First-principles data

| compound | system | method | remark | result |
|---|---|---|---|---|
| elementary step COH* + * → CO* + H* on NbSi₂(10-12) with Si termination | - | optB88-vdW//rev-vdW-DF2 | the same calculation in rev-vdW-DF2 missed its lab check | activation energy (Ea) relative to the adsorbed reactant state 0.46 eV |
| 2×1 reconstruction of the clean Si(001) surface | reaction BH3(g) → BH2* + H* (dissociative adsorption) at the two atoms of one dimer (bare Ge and bare Ge), 2.36 nm² cell | transition-state theory on RPBE//r2SCAN+rVV10 | r2SCAN+rVV10 missed its lab check on barriers | log10 k_ads→TS (k in s⁻¹) at 400 °C 12.1 |
| decomposition of surface-bound CCHCHCCHO to surface-bound CCHCHCCO and hydrogen adatom on Rh(211) | - | optB88-vdW//rev-vdW-DF2 | the same calculation in rev-vdW-DF2 missed its lab check | activation energy (Ea) relative to the adsorbed reactant state 0.93 eV |
| antiparallel bilayer of WSe2 sliding from AbA BaB to AbA CbC stacking | sites lettered from the bottom, anions in capitals | DFT-LDA | not checked against measurements; the LDA lacks long-range dispersion | interlayer binding energy Eb (AbA BaB stacking) 13.55 meV/Å^2 |
| gaseous 1,3,5-C6H3F3 | name: 1,3,5-trifluorobenzene | r2SCAN-D4//ωB97X-D3(BJ) | this method's mean absolute error is over its lab check's limit; the ion is at best metastable | electron affinity E(optimized neutral) − E(optimized anion) -0.44 eV |
| zinc-blende ZnS(110), with one H2S for each top Zn, a third of them split into SH and H | Cl atom (in ClMoO2; bonded to Mo) of the adsorbed product of the step S-H* + MoO2Cl2 → S-MoO2Cl* + HCl, coverage 0.82 per nm² | r2SCAN ΔSCF on r2SCAN+rVV10 geometries | not checked against measurements; the surface is metastable, as it has a lower form; the product may have lower forms | ΔBE(Cl 2p3/2) vs. Cl bonded to Mo in MoO₂Cl₂(g) -2.37 eV; Cl 2p3/2 binding-energy shift excluding final-state relaxation, relative to Cl bound to Mo in gaseous MoO₂Cl₂ -0.93 eV; final-state relaxation contribution to the Cl 2p3/2 chemical shift from chlorine bonded to molybdenum in the free MoO₂Cl₂ molecule -1.44 eV |
| hafnon (hafnium silicate) | Al on the Si site (Al_{Si}), charge +1, spin 1, about C2 symmetry, nucleus: O with 1 Si at 1.63 Å and 2 Hf at 2.13 to 2.27 Å, 2.77 Å from the atom with the most spin, mean of 2 alike | PBEsol on HSE06 geometries | a lower, rearranged state exists; not a gapped ground state in this method | isotropic part of the ¹⁷O hyperfine tensor -1.15 MHz; ¹⁷O dipolar hyperfine coupling T (A∥ = a_iso + 2T) -3.17 MHz; ¹⁷O quadrupolar coupling constant CQ -2.30 MHz; Voronoi atomic spin population ρ 0.040 electrons |
| elementary step CoCl₂* + Al* → AlCl* + CoCl* on Co(0001) | - | optB88-vdW//rev-vdW-DF2 | this method puts whole depositions too far uphill | ΔEr (each adsorbed species calculated separately) -0.44 eV |